Calculated properties

Mn₂IrN [P-6m2, hexagonal], zinc substitutional on manganese (Zn_Mn), 1 in 18; r2SCAN (remark: doubtful: the cells may be in different spin or electronic states, so their differences needn't come from the stated change); unit cell dimension a 2.756 Å; lattice parameter c 6.812 Å; average distance from the dopant site to its 3 nearest neighbors 2.270 Å; change in average atomic volume 11.54 %
Ba₅Co₅O₁₄ [P-3m1, trigonal], hafnium substitutional on barium (Hf_Ba) (6-fold site), 1 in 5; MGGAC; net spin magnetisation per cell 9 μ_B; largest local magnetic moment (spin contribution) 2.986 μ_B